Computed values

Formula	Symmetry	System	Theory	Remark	Result
rhombohedral Ti₄CuAl₃(112̄0)	R3m, No. 160	film thickness 4.3 Å	HSE	-	calculated E_gap 0.00 eV
orthorhombic AgAuCu₁₂Ga₂	Imm2, No. 44	-	GGA-PBEsol	-	density of states within about 0.4 eV of the Fermi energy 0.281 states/eV per atom; AuCu₆Ga–AgCu₆Ga mixing energy (P6̄m2 endmembers as reference) -0.045 meV per atom
Ga2Ti2O7	P21/c	-	r²SCAN+D3(BJ)-ATM	-	calculated E_gap 3.72 eV
cubic Mo₃Co	Pm3̄n, No. 223	-	AM05+SOC	-	density of states within about 0.4 eV of the Fermi energy 1.180 states/eV per atom; largest atomic spin magnetic moment 0.964 Bohr magnetons; max. abs. orbital moment on a single atom 0.074 Bohr magnetons
orthorhombic CdHg₂Zn₃Se₆	Pmm2, No. 25	neutral selenium-site vacancy (VSe) (site 3 of 6), 24-atom supercell, elemental reference states	GGA-PBEsol	-	ΔEf 1.63 eV
orthorhombic BiAs₃Se₃O₄	Amm2, No. 38	-	r²SCAN	-	mean separation ⟨d⟩ between arsenic and its 4 closest neighbors 2.218 Å
hexagonal In₇Sn₃	P6₃mc, No. 186	substitutional magnesium on the indium site (MgIn) (6-fold site), site fraction 1/28	GGA-PBEsol	doubtful: the cells may differ in a second way, such as a distortion that only some of them made, so their differences needn't come from the stated change	average distance from the impurity site to the 6 nearest atoms 3.109 Å
rhombohedral Sn₂AsTe	R3̄m, No. 166	-	v2-sregTM	-	calculated E_gap 0.00 eV
tetragonal Ni₂PdCd₄	I4/mmm, No. 139	-	PET-OMat-S (machine-learned potential)	doubtful: the cell and its end members may not have kept one structure	Pd₃Cd₄–Ni₃Cd₄ mixing energy (Immm endmembers as reference) 3.040 meV per atom
orthorhombic Pb₃Sn₂S₄Se	Imm2, No. 44	neutral lead self-interstitial (Pbᵢ), 30-atom supercell, elemental reference states	HSE	-	ΔEf 1.77 eV
MgSc2O	R3m	(11-20) surface, 4.8 Å film	DFT-LDA	doubtful: it includes the strain energy of another functional's geometry	surface energy 1.37 J/m2
Ru2Co3Ni	P3m1	-	GGA-PBEsol	-	formation energy 0.11 eV/atom